DFT results

DFT (LDA) run on Zr3TiSe8 (Pmm2), sheet, 2 layers (remark: doubtful) finished: ionisation energy = 5.64 eV
HSE03 run on WS2 (tungsten(IV) sulfide), Mo-for-W substitution in a sheet, 1/12 substitution finished: ionisation energy = 6.07 eV